Calculated properties

La2BrCl2 in P-3m1 was studied in HSEsol, where its computed energy band gap equals 0.76 eV.
Within DFT-r2SCAN, PaPt2In in P63/mmc is found to have a computed energy band gap of 0.00 eV.